Computed values

Formula  System  Method  Remark  Result
adsorbate-free Al0.5Ga0.5N(10-10)  reaction NH3(g) → NH2* + H* (dissociative adsorption; NH2 goes to the Ga atom and H to the N atom) at two bonded surface atoms (bare Ga and bare N), 1.27 nm² cell  transition-state theory on ωB97M-V//r²SCAN+rVV10  r2SCAN+rVV10 missed its lab check on barriers; one random arrangement of the alloy; the adsorbed state is at another site  log10[k(700 °C)/s⁻¹], starting from the adsorbed state 7.6; log10[k(900 °C)/s⁻¹], starting from the adsorbed state 8.6; log10[k(1100 °C)/s⁻¹], starting from the adsorbed state 9.3
clean Si(001)-(2×1)  reaction Ge2H6(g) → Ge2H5* + H* (dissociative adsorption) at the two atoms of one dimer (bare Ge and bare Ge), 2.36 nm² cell  transition-state theory on r²SCAN+rVV10  this method missed its lab check on barriers; a barrierless path may exist  log10[k(800 °C)/s⁻¹], starting from the adsorbed state 9.5; log10[k(1000 °C)/s⁻¹], starting from the adsorbed state 9.9
otherwise chlorine-covered, 2×1-reconstructed (001) surface of silicon  reaction BCl3(g) → BCl2* + Cl* (dissociative adsorption) at the two atoms of one dimer (bare Si and bare Si), 2.36 nm² cell  transition-state theory on HSE06-D3(BJ)//r²SCAN+rVV10  r2SCAN+rVV10 missed its lab check on barriers; a barrierless path may exist  base-10 log of the elementary-step rate constant, in s⁻¹, from the adsorbed initial state at 800 °C 11.6; base-10 log of the elementary-step rate constant, in s⁻¹, from the adsorbed initial state at 1000 °C 11.7
uncovered β-Si3N4(0001)  reaction Hf(NEtMe)4 → Hf(NEtMe)3* + NEtMe* (dissociative adsorption), 1.50 nm² cell  transition-state theory on r²SCAN+rVV10  this method missed its lab check on barriers  log10[k(100 °C)/s⁻¹], starting from the adsorbed state -1.9; log10[k(200 °C)/s⁻¹], starting from the adsorbed state 1.2; log10[k(300 °C)/s⁻¹], starting from the adsorbed state 3.3; log10[k(400 °C)/s⁻¹], starting from the adsorbed state 4.7
amorphous SiO2 with 4.1 OH per nm²  reaction O-H* + (O)2SiHCl* → (O)3SiH* + HCl (later ligand exchange; following O-H* + SiHCl3 → O-SiHCl2* + HCl and then O-H* + O-SiHCl2* → (O)2SiHCl* + HCl; the grafted Si is bonded to two O of the surface), 1.45 nm² cell  transition-state theory on RPBE//r²SCAN+rVV10  r2SCAN+rVV10 missed its lab check on barriers; may be largely strain; one patch of a glass that a learned potential made  log10(k/s⁻¹) at 100 °C -17.6; log10(k/s⁻¹) at 200 °C -11.3; log10(k/s⁻¹) at 300 °C -7.1; log10(k/s⁻¹) at 400 °C -4.2
amorphous InGaZnO4 with 6.9 OH per nm²  reaction O-Zr(NMe2)3* + H2O → O-Zr(NMe2)2(OH)* + HNMe2 (co-reactant's ligand exchange; following O-H* + Zr(NMe2)4 → O-Zr(NMe2)3* + HNMe2; the grafted Zr is bonded to one O and one OH of the surface), 1.16 nm² cell  transition-state theory on r²SCAN+rVV10  this method missed its lab check on barriers; a higher saddle may lie on the way; a lower path may exist; one patch of a glass that a learned potential made  log10[k(100 °C)/s⁻¹], starting from the adsorbed state 4.4; log10[k(200 °C)/s⁻¹], starting from the adsorbed state 6.2; log10[k(300 °C)/s⁻¹], starting from the adsorbed state 7.4; log10[k(400 °C)/s⁻¹], starting from the adsorbed state 8.2
adsorbate-free AlAs(110)  reaction AsH2C(CH3)3(g) → AsHC(CH3)3* + H* (dissociative adsorption; AsHC(CH3)3 goes to the Al atom and H to the As atom) at two bonded surface atoms (bare Al and bare As), 1.36 nm² cell  transition-state theory on RPBE//r²SCAN+rVV10  r2SCAN+rVV10 missed its lab check on barriers  log10[k(400 °C)/s⁻¹], starting from the adsorbed state 4.9; log10[k(550 °C)/s⁻¹], starting from the adsorbed state 6.4; log10[k(700 °C)/s⁻¹], starting from the adsorbed state 7.4
adsorbate-free GaN(10-10)  reaction N2H4(g) → N2H3* + H* (dissociative adsorption; N2H3 goes to the Ga atom and H to the N atom) at two bonded surface atoms (bare Ga and bare N), 1.32 nm² cell  transition-state theory on ωB97M-V//r²SCAN+rVV10  r2SCAN+rVV10 missed its lab check on barriers  log10[k(700 °C)/s⁻¹], starting from the adsorbed state 9.9; log10[k(900 °C)/s⁻¹], starting from the adsorbed state 10.5; log10[k(1100 °C)/s⁻¹], starting from the adsorbed state 10.9
fluorinated β-Ga2O3(010), with 11.6 F per nm²  ligand transfer F* + AlCl(CH3)2 → CH3* + AlFCl(CH3), which hands CH3 to a top Ga atom (originally bonded to 3 F and 2 O; already with 1 CH3 in place of as many F), 1.37 nm² cell  transition-state theory on ωB97M-V//r²SCAN+rVV10  r2SCAN+rVV10 missed its lab check on barriers; a higher saddle may lie on the way; a lower path may exist; the barrier may be largely the molecule's release from another site; the surface is metastable, as it has a lower form  log10 of the kinetic constant in s⁻¹ for the adsorbed molecule passing over the barrier at 150 °C -11.3; log10 of the kinetic constant in s⁻¹ for the adsorbed molecule passing over the barrier at 250 °C -6.8; log10 of the kinetic constant in s⁻¹ for the adsorbed molecule passing over the barrier at 350 °C -3.8
Nb(110) with 4.9×10¹⁴ cm⁻² Cl adsorbed on the terrace  etch step *NbCl3 + *Cl → NbCl4(g) (the Nb is an adatom, and takes Cl from the terrace), 1.23 nm² cell  transition-state theory on r²SCAN+rVV10  not checked against measurements; the products lie above the transition state  log10(k/s⁻¹) for barrier crossing at 25 °C -1.5; log10(k/s⁻¹) for barrier crossing at 250 °C 4.8; log10(k/s⁻¹) for barrier crossing at 600 °C 8.1
adsorbate-free AlN(10-10)  reaction Mg (adatom) + Al (top layer) → Mg (top layer) + Al (adatom) (an adatom's exchange into the top layer), 1.23 nm² cell  transition-state theory on HSE06-D3(BJ)//r²SCAN+rVV10  not checked against measurements  log10 k_int (k_int in s⁻¹, from an intermediate) at 1100 °C 7.1; log10 k_int (k_int in s⁻¹, from an intermediate) at 1350 °C 8.0; log10 k_int (k_int in s⁻¹, from an intermediate) at 1600 °C 8.7
otherwise hydrogen-terminated Si(001) 2x1 surface  reaction SiHCl3(g) → SiHCl2* + Cl* (dissociative adsorption; SiHCl2 goes to the Si atom and Cl to the Ga atom) at the two atoms of one dimer (bare Si and bare Ga), 2.36 nm² cell  transition-state theory on HSE06-D3(BJ)//r²SCAN+rVV10 with a ωB97M-V cluster correction  r2SCAN+rVV10 missed its lab check on barriers  log10[k(800 °C)/s⁻¹], starting from the adsorbed state 9.1; log10[k(1000 °C)/s⁻¹], starting from the adsorbed state 9.6
hydroxylated α-Al2O3(0001), with 15.3 bridging OH per nm²  reaction O-H* + O-SiH2Cl* → (O)2SiH2* + HCl (later ligand exchange; following O-H* + SiH2Cl2 → O-SiH2Cl* + HCl; the grafted Si is bonded to one O of the surface), 1.37 nm² cell  transition-state theory on r²SCAN+rVV10  this method missed its lab check on barriers; the products lie above the transition state  log10(k/s⁻¹) at 100 °C 5.6; log10(k/s⁻¹) at 200 °C 7.0; log10(k/s⁻¹) at 300 °C 7.9; log10(k/s⁻¹) at 400 °C 8.5
hydroxylated monoclinic HfO2(-111) with 2.3 terminal and 2.3 bridging OH/nm²  reaction O-H* + Si(nPr)Cl3 → O-Si(nPr)Cl2* + HCl (first ligand exchange), 1.31 nm² cell  transition-state theory on rev-vdW-DF2//r²SCAN+rVV10  r2SCAN+rVV10 missed its lab check on barriers; a lower path may exist  common logarithm of the rate constant in s⁻¹ for going from the path's initial state over the barrier at 100 °C 6.4; common logarithm of the rate constant in s⁻¹ for going from the path's initial state over the barrier at 200 °C 7.7; common logarithm of the rate constant in s⁻¹ for going from the path's initial state over the barrier at 300 °C 8.5; common logarithm of the rate constant in s⁻¹ for going from the path's initial state over the barrier at 400 °C 9.0
otherwise clean Ge(001)-(2×1) surface  reaction SiH2Cl* → SiH2* + Cl* (decomposition of an adsorbed fragment; the group's Cl moves to a surface Ge atom that is three or more bonds from its site, and its Si atom bonds to a surface Ge atom that is two bonds from its site) at the two atoms of one dimer (Ge-SiH2Cl and Ge-Cl), 2.56 nm² cell  transition-state theory on HSE06-D3(BJ)//r²SCAN+rVV10  r2SCAN+rVV10 missed its lab check on barriers; a higher saddle may lie on the way; a state with two lone dangling bonds may have a lower, spin-polarized form; other bonds change too  log10(k/s⁻¹) at 300 °C -0.9; log10(k/s⁻¹) at 400 °C 1.1; log10(k/s⁻¹) at 500 °C 2.5
bare Si0.75Ge0.25(001)-2×1 surface, epitaxially strained to silicon (−1.0%)  reaction SiH3CH3(g) → SiH2CH3* + H* (dissociative adsorption) at the two atoms of one dimer (bare Ge and bare Ge), 2.36 nm² cell  transition-state theory on r²SCAN+rVV10  this method missed its lab check on barriers; one random arrangement of the alloy  log10[k(800 °C)/s⁻¹], starting from the adsorbed state 9.7; log10[k(1000 °C)/s⁻¹], starting from the adsorbed state 10.1
hydroxylated MgO(111) with a bridging OH surface density of 13.1 per nm²  reaction O-H* + MgCp2 → O-Mg(C5H5)* + CpH (first ligand exchange), 0.91 nm² cell  transition-state theory on ωB97M-V//r²SCAN+rVV10  r2SCAN+rVV10 missed its lab check on barriers; a higher saddle may lie on the way; crowded by its periodic images  log10[k(100 °C)/s⁻¹], starting from the adsorbed state 0.0; log10[k(200 °C)/s⁻¹], starting from the adsorbed state 2.8; log10[k(300 °C)/s⁻¹], starting from the adsorbed state 4.5; log10[k(400 °C)/s⁻¹], starting from the adsorbed state 5.8
4H-SiC(11-20) that is otherwise covered with H  reaction Br* + H* → HBr(g) (recombinative desorption) at two bonded surface atoms (Si-Br and C-H), 1.07 nm² cell  transition-state theory on RPBE//r²SCAN+rVV10  r2SCAN+rVV10 missed its lab check on barriers; the products lie above the transition state; the saddle may be that of another motion  log10(k/s⁻¹) at 1100 °C 3.0; log10(k/s⁻¹) at 1350 °C 4.8; log10(k/s⁻¹) at 1600 °C 6.2
otherwise H-covered Si(001)-2×1, with one Sn atom just under the site  reaction Cl* + H* → HCl(g) (recombinative desorption) at neighbouring atoms of two dimers in one row (Si-Cl and Si-H), 2.36 nm² cell  transition-state theory on RPBE//r²SCAN+rVV10  r2SCAN+rVV10 missed its lab check on barriers; a lower path may exist; the products lie above the transition state  log10(k/s⁻¹) at 400 °C -6.0; log10(k/s⁻¹) at 600 °C -1.4; log10(k/s⁻¹) at 800 °C 1.5; log10(k/s⁻¹) at 1000 °C 3.5
H-covered Si(001)-2×1, with one P atom just under the site  reaction Ge2H6(g) + H* → GeH3* + GeH4(g) (exchange with a surface group; the two bonds swap partners) at a surface Si atom, 2.36 nm² cell  transition-state theory on HSE06-D3(BJ)//r²SCAN+rVV10  not checked against measurements; a lower path may exist; its electronic state is in doubt  log10[k(800 °C)/s⁻¹], starting from the adsorbed state 4.7; log10[k(1000 °C)/s⁻¹], starting from the adsorbed state 6.2
otherwise clean AlN(10-10) surface  reaction C2H5* + H* → C2H6(g) (recombinative desorption) at two bonded surface atoms (Al-C2H5 and N-H), 1.23 nm² cell  transition-state theory on RPBE//r²SCAN+rVV10  r2SCAN+rVV10 missed its lab check on barriers  log10(k/s⁻¹) at 1100 °C 7.2; log10(k/s⁻¹) at 1350 °C 8.2; log10(k/s⁻¹) at 1600 °C 8.9
clean TiN(100)  reaction HfCp(NMe2)3 → Hf(C5H5)(NMe2)2* + NMe2* (dissociative adsorption), 1.16 nm² cell  transition-state theory on r²SCAN+rVV10  this method missed its lab check on barriers; crowded by its periodic images; its electronic state is in doubt  log10[k(100 °C)/s⁻¹], starting from the adsorbed state 1.8; log10[k(200 °C)/s⁻¹], starting from the adsorbed state 4.2; log10[k(300 °C)/s⁻¹], starting from the adsorbed state 5.8; log10[k(400 °C)/s⁻¹], starting from the adsorbed state 6.9
adsorbate-free GaP(110)  reaction Be (adatom) + Ga (top layer) → Be (top layer) + Ga (adatom) (an adatom's exchange into the top layer), 1.25 nm² cell  transition-state theory on rev-vdW-DF2//r²SCAN+rVV10  not checked against measurements  log10 k_int (k_int in s⁻¹, from an intermediate) at 400 °C 8.0; log10 k_int (k_int in s⁻¹, from an intermediate) at 550 °C 8.9; log10 k_int (k_int in s⁻¹, from an intermediate) at 700 °C 9.5
W(110) with 0.9 F per nm² on its terrace  etch step *WOF3 + *F → WOF4(g) (the W is an adatom, and takes F from the terrace), 1.13 nm² cell  transition-state theory on r²SCAN+rVV10  not checked against measurements; a higher saddle may lie on the way; the products lie above the transition state  log10(k/s⁻¹) for barrier crossing at 25 °C -2.5; log10(k/s⁻¹) for barrier crossing at 250 °C 3.9; log10(k/s⁻¹) for barrier crossing at 600 °C 7.3